Li₃Ti₇Ir₇Cu₃Ga₃Sb₄ [R3, No. 146], (31̄2̄1)-oriented surface
functional: r2SCAN
surface energy γ: 1.6 J m-2

ScSbO₃ [R3m, No. 160]
functional: HSE06
heat of formation: -2.4 eV per atom